Computed values

- Ru(EtCp)2 adsorbed on a free monolayer of h-BN, molecularly adsorbed at 0.74 per nm²: r²SCAN+rVV10 shortest nonbonded distance from adsorbate H to surface B 2.55 Å, largest change in Ru-C bond length on adsorption -0.010 Å